DFT results

[r2SCAN meta-GGA] K2SiAs2 (Ibam), Se substituting for As, 1 in 12: energy of substitution = -0.12 eV
[GAM] MgIrO4 (Pnc2), S substituting for O (next to 2 Ir and 1 Mg), 1 in 16 (remark: doubtful: it includes the strain energy of another functional's geometry): energy of substitution = 1.47 eV
[DFT-LDA] GeSi2C2Sn (Pmm2), N substituting for C (next to 4 Si), 1 in 8 (remark: doubtful: it includes the strain energy of another functional's geometry): energy of substitution = -1.01 eV
[DFT (PBEsol)] Ga4Al2AsSb5 (No. 156), Bi substituting for Sb (site 3 of 5), site fraction 1/20: energy of substitution = 0.51 eV
[HSE06 hybrid DFT] Pd2Au2Al (No. 139), Zn substituting for Al, site fraction 1/5: energy of substitution = 0.91 eV
[HSE06 hybrid DFT] chalcopyrite CuGaTe2 (I-42d), Al substituting for Cu, 1 in 8 (remark: doubtful: it includes the strain energy of another functional's geometry): energy of substitution = 2.10 eV
[rev-vdW-DF2] W5Mo (No. 123), vanadium substituting for W (site 3 of 3), site fraction 1/20 (remark: doubtful: it includes the strain energy of another functional's geometry): energy of substitution = -0.37 eV
[vdW-DF-cx] Ca2In3 (No. 43), Mg substituting for In (site 1 of 2), site fraction 1/18 (remark: doubtful: it includes the strain energy of another functional's geometry): energy of substitution = 0.64 eV
[SCAN+rVV10] A15 Nb3Pt (Pm-3n), Y substituting for Nb, 1 in 24 (remark: doubtful: it includes the strain energy of another functional's geometry): energy of substitution = 0.76 eV
[DFT (PBEsol)] CsMnAs (P4/nmm), Al substituting for Mn, 1 in 8 (remark: doubtful: the cell's symmetry or starting geometry may have kept it from a lower structure): energy of substitution = -0.40 eV
[DFT (PBEsol)] bcc tantalum, substitutional Ba impurity, site fraction 1/32: energy of substitution = 4.12 eV
[PET-OMat-S+D3(BJ) (machine-learned potential)] CaBi2TiO6 (No. 146), Sn substituting for Bi (3-fold site), site fraction 1/6: energy of substitution = 0.32 eV
[HSE06 hybrid DFT] Sc5Ge3 (No. 193), W substituting for Sc (8-fold site), site fraction 1/20 (remark: doubtful: it includes the strain energy of another functional's geometry): energy of substitution = 1.96 eV
[r2SCAN meta-GGA] Hf4InGaN2 (No. 187), C substituting for N, site fraction 1/8: energy of substitution = 1.01 eV
[r2SCAN+SOC] Au (Im-3m), Be substituting for Au, 1 in 32: energy of substitution = 0.25 eV
[mBEEF] hafnium disilicide (No. 15), Gd substituting for Hf, site fraction 1/10 (remark: doubtful: it includes the strain energy of another functional's geometry): energy of substitution = 0.53 eV
[PBEsol+D3(BJ)] Ca2Ga2O5 (No. 46), S substituting for O (6-fold site), site fraction 1/20 (remark: doubtful: it includes the strain energy of another functional's geometry): energy of substitution = 3.86 eV
[HSE06 hybrid DFT] barium bismuthate (No. 146), Se substituting for Bi (site 2 of 2), site fraction 1/8 (remark: doubtful: two programs disagree under PBEsol): energy of substitution = 0.40 eV
[BLYP] Ti6Pb2O (No. 164), Ge substituting for Pb, site fraction 1/6 (remark: doubtful: it includes the strain energy of another functional's geometry): energy of substitution = -1.07 eV
[r2SCAN+SOC] Zr5Ir3 (No. 193), Hf substituting for Zr (8-fold site), site fraction 1/20: energy of substitution = -0.10 eV
[r2SCAN meta-GGA] α-boron (No. 166), substitutional Ni impurity (7-fold site), site fraction 1/48: energy of substitution = 1.52 eV
[r2SCAN+rVV10] B8 magnesium telluride, Cl substituting for Te, site fraction 1/36 (remark: doubtful: it includes the strain energy of another functional's geometry): energy of substitution = -0.15 eV
[HSE06 hybrid DFT] V2CrGaO6 (No. 146), Ni substituting for vanadium (site 1 of 2), site fraction 1/8 (remark: doubtful: it includes the strain energy of another functional's geometry): energy of substitution = 3.96 eV
[r2SCAN+D3(BJ)-ATM] Ga2Al2As3Sb (No. 8), Te substituting for Sb (site 2 of 2), site fraction 1/6: energy of substitution = 0.54 eV